According to r2SCAN+rVV10, the band of the Si-H stretch of SiH bonded to three Ir (one mode per cell) at the reacting site after the step SiH2Cl* → SiH2* + Cl* (earlier: SiH2Cl2 dissociates at its bond to Cl) on clean Ir(111) surface (computational cell 1.0 nm² in area) (remark: such values missed their lab check in r2SCAN+rVV10; one H had left the Si atom beforehand, which the equation doesn't show; the product may have lower forms) has a harmonic wavenumber of 2213 cm-1, an anharmonic wavenumber (Morse estimate) of 2130 cm-1 and a harmonic wavenumber with D in place of H of 1595 cm-1.

At the r²SCAN level, an O atom (bonded to 3 In and 1 Zn; 3.99 Å from the defect) at two interstitial H from a split H2 (charge 0; as one H on metal and a hydroxyl; the metals nearest to either H are Zn at 1.6 Å, Zn at 2.4 Å, In at 2.5 Å, Zn at 2.6 Å and In at 2.7 Å) in amorphous InZnO_x (In/Zn = 2/1) (remark: not checked against measurements; a learned potential made the glass; with the core hole its sign may differ) shows an initial-state O 1s binding-energy shift (relative to its element's mean in the defect-free film) of -0.27 eV and an initial-state O 1s binding-energy shift (relative to the same atom without the defect) of 0.00 eV.